DFT results

PBEsol on HSE06 geometries run on Si, complex of a S substitutional and a Zn substitutional, spin-1/2 center with charge +1, near-Cs symmetry (remark: probably depends on the cell's size) finished: net spin on all the S atoms = 0.01 electrons, net spin on all the Si atoms = 0.92 electrons, net spin on all the Zn atoms = 0.07 electrons